First-principles data

Formula; Symmetry; Case; Functional; Result
ScIn2GaO6; P-6m2; (11-20) surface, 6.9 Å film; SevenNet-l3i5 (machine-learned potential); surface energy 1.0 J/m2
beta-tin-type InSb(100) surface; I-4m2; 5.8 Å film; DFT-PBEsol; density of states within about 0.2 eV of the Fermi level 0.421 states/eV per atom
chalcopyrite CdGeAs2(110) surface; I-42d; 16.8 Å film; SevenNet-l3i5 (machine-learned potential); surface energy 0.4 J/m2
TiTaSi4; F222; Zr_Ti, 1 in 6; r2SCAN+D3(BJ)-ATM; density of states within about 0.4 eV of the Fermi level 0.254 states/eV per atom